Calculated properties

| compound | space group | method | result |
|---|---|---|---|
| AuPt4 | No. 166 | r2SCAN meta-GGA | ε2 at 0.5 eV excluding the intraband (Drude) term 137; ε2 at 0.75 eV excluding the intraband (Drude) term 72; ε2 at 1 eV excluding the intraband (Drude) term 43; ε2 at 1.25 eV excluding the intraband (Drude) term 36; ε2 at 1.5 eV excluding the intraband (Drude) term 29; ε2 at 2 eV excluding the intraband (Drude) term 20 |
| NbP3O9 | No. 9 | r²SCAN shifted to the HSE06 gap | n∞ 1.65; high-frequency dielectric constant ε∞ 2.74; refractive index at 589 nm 1.86; Δn (long-wavelength limit) 0.046; Δn(589 nm) 0.265; threshold energy for direct absorption of 1 per micrometer 2.13 eV |
| BiLaCaBaO6 | No. 134 | r2SCAN meta-GGA | electron effective mass m* 0.82 m_e |
| HfSb | No. 63 | r2SCAN meta-GGA | DOS at EF with SOC 0.58 per eV per atom |